Pt6Sc5Ti in #71; r2SCAN meta-GGA; absorption of a small sphere in water (400 to 700 nm): 27 μm²/μm³; absorption of a small sphere in water (700 to 1350 nm): 5.9 μm²/μm³
Pd3ScSi2 in #12; r2SCAN meta-GGA; volume: 15.8 Å³/atom
Au3Ga4InSr2 in #115; r2SCAN meta-GGA; quadrupole coupling size (In): 166 MHz; highest NQR line (In): 27.6 MHz
Sc3PdGa3Ge2 in P-62m; r2SCAN meta-GGA; states at the Fermi level per eV per atom of its element (Sc 3d): 0.67; states at the Fermi level per eV per atom of its element (Pd 4d): 0.26; states at the Fermi level per eV per atom of its element (Ga 4s): 0.065; states at the Fermi level per eV per atom of its element (Ga 4p): 0.21; states at the Fermi level per eV per atom of its element (Ge 4s): 0.040; states at the Fermi level per eV per atom of its element (Ge 4p): 0.13
Ba2Bi6Pd in #164; r2SCAN+rVV10; field gradient Vzz (Ba): 2.82 ×10²¹ V/m²; field gradient's asymmetry (Ba): 0.00; quadrupole coupling size (Ba): 16.1 MHz; highest NQR line (Ba): 8.06 MHz; field gradient Vzz (Pd): -1.42 ×10²¹ V/m²; field gradient's asymmetry (Pd): 0.00
CrTiVW in #216; r2SCAN meta-GGA; electrons per atom (filled shells, Cr 3d): 5.2; band centre from the Fermi level (filled shells, Cr 3d): -1.62 eV
Ni8AlP2 in Immm; r2SCAN meta-GGA; interband ε2 (0.5 eV): 59; interband ε2 (0.75 eV): 64; interband ε2 (1 eV): 45; interband ε2 (1.25 eV): 39; interband ε2 (1.5 eV): 30; interband ε2 (2 eV): 17
As2MgPd6 in #12; r2SCAN meta-GGA; nearest neighbours (Pd–As): 2.51 Å; nearest neighbours (Mg–Pd): 2.63 Å
LiGdCr2O8 in I-4m2; r2SCAN shifted to the HSE06 gap; refractive index at long wavelengths: 2.13; electronic permittivity: 4.55; refractive index at 589 nm: 2.23; birefringence at long wavelengths: 0.120; birefringence at 589 nm: 0.130; Abbe number: 16
CaLaCuAg in F-43m; r2SCAN meta-GGA; plasma frequency: 4.40 eV; rms Fermi velocity: 4.94 ×10⁵ m/s; resistivity times mean free path: 13.2 ×10⁻¹⁶ Ω m²
O6RhTl3 in #148; r2SCAN meta-GGA; absorption of a small sphere in water (400 to 700 nm): 12 μm²/μm³; absorption of a small sphere in water (700 to 1350 nm): 3.0 μm²/μm³
AuMgSc2 in #123; r2SCAN meta-GGA; unscreened plasma energy of free electrons: 4.22 eV; least unscreened plasma energy over polarisations: 3.32 eV; lowest plasmon: 12.03 eV; plasmonic quality −ε1/ε2 at 633 nm: 0.28; sunlight absorbed by an opaque piece: 44 %; daylight through a 10 nm film: 36 %